Compound & Case & Functional & Bond length H-Si (at the defect, 64-site cell, one k-point) [Å] & Net spin moment [μB] \\
\hline
elemental silicon & substitutional Zn neighboring H in an interstitial position, q = -1, point group Cs & r2SCAN meta-GGA & 1.504 & 0 \\